DFT results

trigonal Mg2ThBr6 in P3m1, trigonal | r²SCAN+rVV10 | energy change ΔE on giving off solid Br: 2.47 eV/atom | first-step mass loss due to Br release: 21.0 %
triclinic Hf2TeBr6 in P-1, triclinic | r²SCAN+rVV10 (remark: the crystal is unstable) | energy change ΔE on giving off solid Br: 1.30 eV/atom
Hf2PoBr6 in C2/m | r²SCAN+rVV10 (remark: the crystal is unstable) | energy change ΔE on giving off solid Br: 1.82 eV/atom